Simulation summary

Lu2Nb4Ga3C3 (space group Cmcm), (310) surface by r2SCAN → surface energy 1.87 J/m2